DFT results

DD-r2SCAN + one-dimensional multiphonon theory with HSE06 coupling gives an oxygen–zirconium divacancy in ordered Hf0.5Zr0.5O2 (Pc) (at an O site coordinated by 2 Hf and 1 Zr (mean distance 2.11 Å), magnetic moment 1 μB in charge state +1 and 0 μB in charge state 0, metastable configuration in charge state 0) (remark: the host also self-traps holes; from an extrapolated curve; near or past the s-wave limit, so it only shows fast capture; such values missed their lab check badly, and real capture can be far faster) a hole capture cross section by direct multiphonon emission at 300 K for the defect in charge state 0 of 1.7e-14 cm².